First-principles data

## bare cubic TaN(100), distorted, S atom (bonded to 2 C, and to Ta of the surface) of intact adsorbed thiophene, coverage 0.65 per nm²
r2SCAN+rVV10 results
remark: the thin slab distorts; the surface is metastable, as it has a lower form
shortest S–C bond length: 1.87 angstrom
longest S–C bond: 1.88 angstrom
interatomic distance of the S-Ta bond (adsorbate to substrate): 2.62 angstrom
vertical offset Δz from the highest non-H atom of the pre-adsorption surface: 1.8 angstrom